Calculations on P substituting for As in Rb4PtAs2 [R-3m] (1 in 8) with rev-vdW-DF2 yield a N(E) within ~0.4 eV of E$_{F}$ of 0.674 states/eV per atom. Calculations on the (10-10) facet of Cs$_{2}$PtF$_{6}$ [No. 164] (10.7 Å thick film) with DFT (LDA) yield an electron affinity χ of 3.0 eV. Calculations on a neutral Cu-site vacancy in Co$_{7}$Cu [No. 225] (32-atom supercell, Cu-rich conditions) with DFT-PBEsol yield a defect formation energy of 1.7 eV. Calculations on the neutral H interstitial in MgLaRu [No. 157] (27-atom simulation cell) with DFT-r2SCAN yield a maximum atomic displacement in the host lattice of 0.361 Å. Calculations on a neutral Sb-site vacancy (site 1 of 6) in ordered In$_{0.125}$Ga$_{0.875}$As$_{0.25}$Sb$_{0.75}$ [No. 1] (32-site supercell, all Δμ = 0 relative to the elemental phases) with DFT-r2SCAN yield a defect formation energy of 3.1 eV. Calculations on a Ca dopant on a vanadium site in spinel MgV$_{2}$O$_{4}$ (25% Ca doping) with HSEsol (remark: not the ground state) yield a total spin magnetic moment of the cell of 5 μB and a maximum site-projected spin moment of 1.571 μB. Calculations on O substituting for S (site 2 of 2) in MgZnS2 [Pna21] (1 in 16) with DFT-HSE06 yield a calculated widest band gap in the vicinity of the Fermi level of 3.717 eV and a calculated energy of the lowest unoccupied state relative to the highest occupied state of 3.717 eV. Calculations on SrZn2As2 [I4/mmm] with DFT-r2SCAN yield an enthalpy of formation of -0.7 eV per atom. With DFT-r2SCAN, we obtain for an atomically thin sheet of PtTeCl$_{2}$ a lattice parameter a of 4.081 Å, a cell length b of 6.783 Å and a separation of the outermost nuclei along the surface normal of 6.453 Å. Calculations on CdInSbSe [No. 160] with DFT-HSE06 yield a calculated widest band gap in the vicinity of the Fermi level of 0.403 eV and a calculated energy of the lowest unoccupied state relative to the highest occupied state of 0.403 eV. Calculations on Hf substituting for Ti (13-fold site) in ZrTi4Ir [C2/m] (1 in 24) with DFT-HSE06 yield a substitutional energy of 0.4 eV. Calculations on the (101) surface of LaAuO [P4/nmm] (10.6 Å film) with HSE12s yield a calculated bandgap of 0.8 eV.